| compound | symmetry | case | theory | remark | result |
|---|---|---|---|---|---|
| Y4RhAl intermetallic | F-43m, No. 216 | (110) face, terminated by 4 Y, with Y beneath and, on the other side, Al-terminated, with Y6Rh2Al2 beneath | r2SCAN meta-GGA | - | mean surface energy γ 1.27 J m⁻²; average isotropic surface stress (positive = tensile) 0.8 N/m |
| (101)-oriented chalcopyrite CuGaS2 surface | I-42d, No. 122 | Cu-terminated, with S and Cu beneath and, on the other side, S-terminated, with Ga, S and Ga beneath | r2SCAN meta-GGA | - | mean surface energy γ 0.59 J m⁻²; average isotropic surface stress (positive = tensile) -0.1 N/m |
| MoRu3 | P-6m2 | (10-10) surface, ending in MoRu over 2 Ru and, on the other side, ending in 2 Ru over MoRu | r2SCAN meta-GGA | - | mean surface energy γ 2.81 J m⁻²; average isotropic surface stress (positive = tensile) 4.0 N/m |
| LaNiSi2 (lanthanum nickel silicide) | Cmcm, No. 63 | (010) face, terminated by half a plane of La, with Ni beneath and, on the other side, terminated by half a plane of La, with Si beneath | r2SCAN meta-GGA | - | mean surface energy γ 1.64 J m⁻²; average isotropic surface stress (positive = tensile) 0.8 N/m |
| Y10Sn3Sb3 (yttrium tin antimonide) | P-62m, No. 189 | (0001) face, Y3Sb3-terminated, with 2 Y beneath and, on the other side, terminated by 2 Y, with Y3Sn3 beneath | r2SCAN meta-GGA | - | mean surface energy γ 0.97 J m⁻²; average isotropic surface stress (positive = tensile) 0.6 N/m |
| (100)-oriented antiperovskite AgMn3N surface | - | MnAg-terminated, with Mn2N beneath and, on the other side, Mn2N-terminated, with MnAg beneath | r2SCAN meta-GGA | - | mean surface energy γ 1.44 J m⁻²; average isotropic surface stress (positive = tensile) 1.3 N/m |
| Sc3P (scandium phosphide) | Pnma, No. 62 | (100) face, Sc-terminated, with Sc beneath and, on the other side, P-terminated, with 2 Sc beneath | r2SCAN meta-GGA | - | mean surface energy γ 1.56 J m⁻²; average isotropic surface stress (positive = tensile) 1.2 N/m |
| (100)-oriented ordered NbW0.25Mo0.75 surface | P4/mmm, No. 123 | terminated by half a plane of Nb, with WMo3 beneath | r2SCAN meta-GGA | - | mean surface energy γ 3.36 J m⁻²; average isotropic surface stress (positive = tensile) 2.1 N/m |
| (11-1)-oriented Cu2Ga2SSe3 surface | C2, No. 5 | GaSe2-terminated, with Cu beneath and, on the other side, CuGaSeS-terminated, with Cu beneath | r2SCAN meta-GGA | - | mean surface energy γ 0.44 J m⁻²; average isotropic surface stress (positive = tensile) 0.5 N/m |
| (110)-oriented C2CoN7Sr6 surface | P2_12_12, No. 18 | terminated by 2 Sr, with N beneath and, on the other side, Sr-terminated, with N beneath | r2SCAN meta-GGA | The ionisation energy lies outside the usual range, so it may be wrong | mean surface energy γ 0.75 J m⁻²; unoccupied surface-state position below the conduction band edge 0.44 eV; average isotropic surface stress (positive = tensile) 0.2 N/m |
| (0001)-oriented hexagonal Laves phase Al2Zr surface | - | terminated by 3 Al, with Zr beneath and, on the other side, Zr-terminated, with Al beneath | r2SCAN meta-GGA | - | mean surface energy γ 1.67 J m⁻²; average isotropic surface stress (positive = tensile) 1.6 N/m |
| La2Rh6B | Fm-3m | (110) surface, ending in 4 Rh over La2Rh2B and, on the other side, ending in La2Rh2B over 4 Rh | r2SCAN meta-GGA | - | mean surface energy γ 1.81 J m⁻²; average isotropic surface stress (positive = tensile) 1.2 N/m |